First-principles data

According to r2SCAN, CaLa2Ir [R-3m] has a 5d orbital population per La atom (occupied states) of 2.1, an occupied La 5d band center relative to the Fermi level of -2.13 eV, a 4f orbital population per La atom (occupied states) of 0.2, an occupied La 4f band center relative to the Fermi level of -2.40 eV, a 5d orbital population per Ir atom (occupied states) of 8.0 and an occupied Ir 5d band center relative to the Fermi level of -2.84 eV.
At the r2SCAN+rVV10 level, LaCm3O4Br4 [Amm2] shows a 5d orbital population per La atom (occupied states) of 1.2, an occupied La 5d band center relative to the valence band maximum of -2.76 eV, a 4f orbital population per La atom (occupied states) of 0.2, an occupied La 4f band center relative to the valence band maximum of -1.78 eV, a per-atom curium 6d orbital population (occupied states) of 1.2 and a centre of the filled Cm 6d band with respect to the valence band maximum of -2.76 eV.
According to r2SCAN+rVV10, C10H18BF3NO3PS [P-1] has a 3p orbital population per S atom (occupied states) of 1.4, an occupied S 3p band center relative to the valence band maximum of -6.38 eV, a 2p orbital population per F atom (occupied states) of 5.1 and an occupied F 2p band center relative to the valence band maximum of -6.33 eV.
According to r2SCAN, Pb3RuO7 [Cmmm] has a 2p orbital population per O atom (occupied states) of 4.8 and an occupied O 2p band center relative to the Fermi level of -3.98 eV.
At the r2SCAN+rVV10 level, Cs3BAs2 [C2/c] shows a 5p orbital population per Cs atom (occupied states) of 6.0, an occupied Cs 5p band center relative to the valence band maximum of -9.11 eV, a 2p orbital population per B atom (occupied states) of 2.5, a 4s orbital population per As atom (occupied states) of 1.6, an occupied As 4s band center relative to the valence band maximum of -9.43 eV and a 4p orbital population per As atom (occupied states) of 4.2.
According to r2SCAN, Cs2TeOF4 [Cmcm] has a 2p orbital population per O atom (occupied states) of 5.0, an occupied O 2p band center relative to the valence band maximum of -0.69 eV, a 2p orbital population per F atom (occupied states) of 5.7 and an occupied F 2p band center relative to the valence band maximum of -2.81 eV.
According to r2SCAN+rVV10, Sr3LaAs3 [P213] has a 5d orbital population per La atom (occupied states) of 2.0, a 4f orbital population per La atom (occupied states) of 0.2, an occupied La 4f band center relative to the valence band maximum of -0.99 eV, a 4s orbital population per As atom (occupied states) of 1.7, an occupied As 4s band center relative to the valence band maximum of -9.38 eV and a 4p orbital population per As atom (occupied states) of 4.6.
According to r2SCAN, Hf5NbRu6 [Immm] has a 5d orbital population per Hf atom (occupied states) of 2.9, an occupied Hf 5d band center relative to the Fermi level of -3.36 eV, a 4d orbital population per Nb atom (occupied states) of 4.0, an occupied Nb 4d band center relative to the Fermi level of -3.43 eV, a 4d orbital population per Ru atom (occupied states) of 7.3 and an occupied Ru 4d band center relative to the Fermi level of -3.23 eV.